Formula; Symmetry; System; Method; Remark; ΔHf [eV/atom]
cubic CuFe3; No. 225; -; DFT-PBEsol; -; 0.2
CaAg2Al; P63/mmc; -; DFT-PBEsol; -; -0.3
tetragonal Al3NiRu2; No. 123; -; PET-OMat-S (machine-learned potential); -; -0.7
trigonal CsInMo2O8; No. 164; -; DFT-HSE06; -; -2.0
Au4AlGa; Pmc21; -; r2SCAN+SOC; doubtful: it includes the strain energy of another functional's geometry; -0.2
tetragonal AgNiPt4; No. 123; ferromagnetically ordered; AM05; doubtful: it includes the strain energy of another functional's geometry; 0.0
tetragonal CuMo8; No. 139; -; DFT-HSE06; -; 0.2
LaLi3Al2; P6/mmm; -; r2SCAN+rVV10; doubtful: it includes the strain energy of another functional's geometry; -0.1
monoclinic KNbO6Ti2; No. 12; -; SevenNet-0 (machine-learned potential); -; -2.6
Ru2GeSi; P21; -; DFT-HSE06; doubtful: it includes the strain energy of another functional's geometry; -0.6
Hg4SSeTe2; P1; -; PET-OMat-S+D3(BJ) (machine-learned potential); -; -0.1
Ir2CoNiAl4; P4mm; -; PET-OMat-S (machine-learned potential); -; -0.8